[DFT-r2SCAN] SiO2 on Si0.5Ge0.5(001) strained to Si, Si dangling bond (backed by two Si and one Ge, a model of the Pb1 centre) with added F near the interface, 1.0 Å into the Si0.5Ge0.5 from interface 1 (remark: one site in one model; shallow levels aren't counted; a lower structure may be missing): charge state stable throughout the band gap of Si0.5Ge0.5 = 0.00 e
[DFT-HSE06] a Si dangling bond (backed by one Ge, one O and one Si) with added OH near the interface of HfO2/SiO2 on Si0.5Ge0.5(001) strained to Si, 0.4 Å into the Si0.5Ge0.5 from interface 4, the lower (001) face of Si0.5Ge0.5 against SiO2 (remark: one site in one model; shallow levels aren't counted; a lower structure may be missing): charge state stable throughout the band gap of Si0.5Ge0.5 = 0.00 e
[HISS] Ge on Si's site near the interface of pseudomorphic Si0.5Ge0.5 on Si(001), 7.5 Å into the Si from interface 1, at a site bonded to 4 Si (remark: one site in one model; shallow levels aren't counted): charge state stable throughout the band gap of Si0.5Ge0.5 = 0.00 e